DFT results

At the PBEsol level, N_O (next to 2 Mg) in Mg₂CdZnS₂O₂ (space group Pm, monoclinic) (12.5% N-doped) shows a total spin magnetic moment of the cell of 0.999 Bohr magnetons and a maximum local spin moment of 0.438 Bohr magnetons.
According to PBE, Si_Al in Ga₃AlAs₄ (space group P3m1, trigonal) (1/4 substitution) (remark: doubtful) has a total spin magnetic moment of the cell of 0.210 Bohr magnetons and a maximum local spin moment of 0.022 Bohr magnetons.
According to r²SCAN, neutral V_In in InAlPSb (space group R3m, rhombohedral) (28-site supercell) (remark: doubtful: the moment doesn't fit the electron count, so bands are partly filled on this k-mesh) has a total spin magnetic moment of the cell of 1.75 Bohr magnetons and a maximum local spin moment of 0.269 Bohr magnetons.
At the LDA level, a neutral S vacancy in CaSO4 (space group F-43m) (24-atom cell) shows a total spin magnetic moment of the cell of 6 Bohr magnetons and a maximum local spin moment of 1.454 Bohr magnetons.
At the PBE level, C_N (next to 3 Si) in Hf₃Si₃N₈ (space group R3, rhombohedral) (1/16 substitution) shows a total spin magnetic moment of the cell of 1 Bohr magnetons and a maximum local spin moment of 0.827 Bohr magnetons.
At the HSE06 level, a neutral Li vacancy (6-fold site) in Li3N (space group P6/mmm) (32-atom cell) (remark: doubtful) shows a total spin magnetic moment of the cell of 1 Bohr magnetons.
At the r2SCAN+D3(BJ)-ATM level, Bi_S (next to 3 Sn) in HfSn₃S₈ (space group R3̄m, rhombohedral) (1/32 substitution) (remark: doubtful) shows a total spin magnetic moment of the cell of 0.500 Bohr magnetons and a maximum local spin moment of 0.032 Bohr magnetons.
At the r²SCAN level, neutral V_Al (6-fold site) in Sc₂InAl₂N₅ (space group Cm, monoclinic) (30-site supercell) (remark: doubtful: the moment doesn't fit the electron count, so bands are partly filled on this k-mesh) shows a total spin magnetic moment of the cell of 2.348 Bohr magnetons and a maximum local spin moment of 0.252 Bohr magnetons.